{"formula": "Li8VO6", "sg": "R-3, #148", "xc": "r2SCAN", "cell volume per atom [Å^3/atom]": 8.1}